Crystal & System & Theory & Length of the bismuth–oxygen bond to the ligand [angstrom] & Bi–OH distance [angstrom] & Shortest Bi–OH2 bond length [angstrom] & Longest Bi–OH2 bond length [angstrom] \\
\hline
[Bi(NO3)(OH)(H2O)5]⁺(aq) & distorted pentagonal bipyramidal, singlet, ligand bound by 1 O; ligand, in any protonation state: nitrate & B3LYP-D4/C-PCM with no outer waters & 2.971 & 2.122 & 2.471 & 2.555 \\